DFT results

| Formula | Functional | Result |
|---|---|---|
| cubic Xe (111)/monoclinic As$_{2}$S$_{3}$ (010) interface | r2SCAN+rVV10 with HSE06 band edges | valence band offset ΔE$_{v}$ (positive if lower in the substrate) -1.76 eV; conduction band offset ΔE$_{c}$ (positive if lower in the substrate) 2.51 eV |
| tetragonal AlGaAs$_{2}$ (112) [zincblende (110)]/cubic BaSe (100) | r2SCAN+rVV10 | ideal work of separation 0.416 J m⁻²; shortest nearest-neighbor distance across the interface 2.51 Å; interfacial dipole shift 1.59 eV |